{"formula": "low-cristobalite SiO2(101) carrying 4.9 single (Q³) SiOH groups per 100 Å²", "case": "reaction O-Zr(NMe2)3* + N2H4 → O-Zr(NMe2)2(NHNH2)* + HNMe2 (co-reactant's ligand exchange; following O-H* + Zr(NMe2)4 → O-Zr(NMe2)3* + HNMe2; the grafted Zr is bonded to one O and one OH of the surface), 1.63 nm² cell", "xc": "transition-state theory on rev-vdW-DF2//r2SCAN+rVV10", "remark": "r2SCAN+rVV10 missed its lab check on barriers; a barrierless path may exist; the starting surface has a lower form", "decadic logarithm of the unimolecular rate constant (s⁻¹) for reaction of the adsorbed complex at 100 °C": 6.0, "decadic logarithm of the unimolecular rate constant (s⁻¹) for reaction of the adsorbed complex at 200 °C": 7.5, "decadic logarithm of the unimolecular rate constant (s⁻¹) for reaction of the adsorbed complex at 300 °C": 8.5, "decadic logarithm of the unimolecular rate constant (s⁻¹) for reaction of the adsorbed complex at 400 °C": 9.2}
{"formula": "AlSc", "sg": "Pm-3m, No. 221", "case": "vacancy-assisted antimony migration, on Sc's site, paired with a vacancy of Sc", "xc": "optB86b-vdW on r2SCAN geometries", "remark": "not checked against measurements; may not be converged with the cell's size; the host rearranges differently round the pair and the lone vacancy; in the lowest pair an atom of Al has filled the Sc vacancy and left its own site empty", "Eb(solute–vacancy), with Eb > 0 for attraction [eV]": 0.85}
{"formula": "Mo", "sg": "Im-3m", "case": "ordered alloy with Ru on 1 of 16 Mo sites, neutral Mo15Ru cell of symmetry Pm-3m, in tension along [100], other stresses relaxed", "xc": "r²SCAN", "relative change in volume ΔV/V0 under 12.5% tensile strain [%]": 4.8, "relative change in volume ΔV/V0 under 13.8% tensile strain [%]": 4.9, "relative change in volume ΔV/V0 under 15% tensile strain [%]": 4.8}
{"formula": "EtSH adsorbed on a free monolayer of MoSe2", "case": "coverage 0.66 per nm², intact", "xc": "r2SCAN+rVV10", "remark": "not checked against measurements", "adsorption energy, negative when adsorption is favourable [eV]": -0.34}
{"formula": "C", "sg": "Fd-3m, No. 227", "case": "interstitial C at the 30° Shockley partial, Burgers vector 1/6⟨112⟩, line along ⟨110⟩, glide plane (111), core structure: glide set, with its core atoms paired along the line, one defect per 10.1 Å of line", "xc": "dielectric-dependent r2SCAN hybrid on r2SCAN geometries", "remark": "the same calculation in r2SCAN missed its lab check in Si", "segregation energy to the dislocation for charge state 0, sign chosen so that positive means attraction [eV]": 4.73}
{"formula": "Ti(CH3)Cl* → Ti(CH3)* + Cl* step on Al-terminated Al3Ti(110) at an Al(CH3) precoverage of 5.7 nm⁻²", "case": "1.4 nm² cell", "xc": "RPBE//rev-vdW-DF2", "remark": "the layer has a lower arrangement that the search missed; the barrier may be too high, as the path starts above the reactants' lowest state; the layer rearranges into a higher form than its reference, and a lower one may exist; the search may have missed a lower arrangement of the layer", "activation barrier relative to the adsorbed reactant [eV]": 1.16, "TS energy shift, covered minus clean surface, gas-referenced [eV]": 0.71}
{"formula": "exchange reaction ZrH2Cl2(g) + SiH4(g) → ZrH3Cl(g) + SiH3Cl(g)", "xc": "CCSD(T)//ωB97X-D3(BJ)", "remark": "not checked against measurements", "reaction enthalpy ΔHr (298 K) [kJ/mol]": 138.7}
{"formula": "Hf0.5Zr0.5O2:Sc,P (9.38 and 9.38 cat%, respectively) in the monoclinic P21/c phase", "case": "stress-free, one quasi-random Hf13Zr13Sc3P3O64 cell", "xc": "HSE06 on r2SCAN+rVV10 geometries", "remark": "not checked against measurements", "energy relative to the polar orthorhombic Pca2_1 phase [meV per formula unit]": -111.9}
{"formula": "single nitrogen vacancy near the interface of fully strained Al0.5Ga0.5N on (0001)-oriented GaN", "case": "1.6 Å into the GaN from interface 1, the Ga face, (0001), of GaN against Al0.5Ga0.5N, at a site bonded to 4 Ga", "xc": "HSE", "remark": "one site in one model", "net spin moment, q = 0 [μ_B]": 1, "d_min(Ga–Ga) across the vacancy, q = 0 [Å]": 2.93, "max. Hirshfeld spin per atom (Ga, q = 0) [μ_B]": 0.16}
{"formula": "a-Ga-Zn-O (cation ratio Ga:Zn = 1:1)", "case": "O atom (of a hydroxyl; neighbours Ga at 1.83 Å (which has 4 O), Zn at 2.00 Å (4 O); H at 1.035 Å; 1.04 Å from the defect) at interstitial H (charge +1; as a hydroxyl; nearest metals Ga at 2.3 Å, Zn at 2.3 Å, Ga at 2.4 Å, Ga at 2.6 Å and Zn at 2.8 Å), 1 eV broadening, energy scale calibrated to ZnO's measured peak", "xc": "r2SCAN with half a core hole", "remark": "not checked against measurements; a learned potential made the glass", "O K-edge absorption intensity at the top of peak 1 of 3 (as a cross section) [Mb]": 1.09, "σ_peak (O K-edge, 2nd of 3 peaks) [Mb]": 1.61, "O K-edge NEXAFS cross section at the 3rd of 3 maxima [Mb]": 0.47}
{"formula": "CH2CH2CH2CHCH2CH2CHCH ring adsorbed on Ir(100)", "xc": "rev-vdW-DF2", "q_ads (Bader) [e]": -0.10, "work function change upon adsorption at one adsorbate per 1.19 nm² [eV]": -1.08, "highest adsorbate normal-mode frequency (harmonic approximation) [cm⁻¹]": 2952}
{"formula": "WO3 with an amorphous structure", "case": "reaction W-O + H2O → W-OH + H-O of one molecule with one W-O bond, at one 1.76 Å bond picked for a low transition state, with the attacked W bonded to 5 O, and the leaving O to 2 W at an angle of 126° to the bond, at the transition state", "xc": "r2SCAN+rVV10", "remark": "a learned potential made the glass; other bonds change too; its cells are open ones, with large voids", "net Bader charge of the tungsten atom under attack [e]": 3.01, "Bader charge of the leaving oxygen [e]": -1.30, "Bader charge of the oxygen from the molecule [e]": -1.23, "atoms-in-molecules (AIM) net charge of the transferred hydrogen [e]": 0.64}